First-principles data

* ordered ZnSi$_{0.75}$Ge$_{0.25}$O$_3$ (space group R3, #146): LC-ωPBE (remark: doubtful: it includes the strain energy of another functional's geometry) energy of mixing from ZnGeO3 and ZnSiO3 in the R3c structure 5.584 meV/atom